Calculated properties

1. α-cristobalite SiO2(101) with 4.9 single silanols per nm², band of the O-H stretch of weakly hydrogen-bonded OH bonded to Si (2 modes per cell) at the reacting site before the step O-HfCl3* + H2O → O-HfCl2(OH)* + HCl (earlier: HfCl4 binds at O-H and loses Cl as HCl), 1.6 nm² cell: r2SCAN+rVV10 (remark: such values missed their lab check in r2SCAN+rVV10) harmonic wavenumber of the lowest mode in the band 3776 cm⁻¹, harmonic vibrational frequency of the band's highest mode 3783 cm⁻¹
2. otherwise adsorbate-free Si(001)(2×1), band of the bend of GeH bonded to three Si (2 modes per cell) at the reacting site before the step Cl* + H* → HCl(g) (at the two atoms of one dimer (Si-Cl and Ge-H)), 2.4 nm² cell: r2SCAN+rVV10 harmonic wavenumber of the lowest mode in the band 556 cm⁻¹, harmonic vibrational frequency of the band's highest mode 563 cm⁻¹